Calculated properties

At the B3LYP-D4/C-PCM with no outer waters level, [La(C2O4)2(H2O)4]⁻ dissolved in water (dodecahedral, singlet, ligand bound by 4 carboxyl O; ligand, in any protonation state: oxalate) shows a min. La–O bond length (ligand carboxyl O) of 2.513 Å, a longest bond distance between La and a carboxyl O of the ligand of 2.539 Å, a distance from La to the nearest coordinated water oxygen of 2.653 Å and a longest La–water bond distance of 2.688 Å.